First-principles data

compound & space group & system & theory & remark & average electron effective mass [m_0] \\
\hline
ordered Sn$_{0.25}$Si$_{0.75}$O$_{2}$ & P3m1, trigonal & - & DFT (PBEsol) & - & 0.77 \\
Hg3S2Se & C2 & - & PBE+D3(BJ) & doubtful & 0.82 \\
NaAg2PS4 & P-421m & - & DFT (r2SCAN) & doubtful & 0.29 \\
scandium indium gallium nitride (Sc$_{2}$In$_{2}$GaN$_{5}$) & Imm2, orthorhombic & - & DFT-LDA & - & 0.17 \\
magnesium cadmium zinc oxide (MgCdZn$_{2}$O$_{4}$) & Pmm2, orthorhombic & (100)-plane biaxial strain: -2% & DFT-LDA & - & 0.17 \\
scandium aluminum oxide (ScAl$_{3}$O$_{6}$) & Cm, monoclinic & (100)-plane biaxial strain: +1.2% & mBJ & doubtful & 2.03 \\
Ag2YInSe4 & I-4 & - & DFT-LDA & - & 0.18 \\
CSi$_{5}$N$_{8}$ & I$\bar{4}$, tetragonal & uniaxial strain ∥ [001]: -1% & DFT-LDA & - & 0.55 \\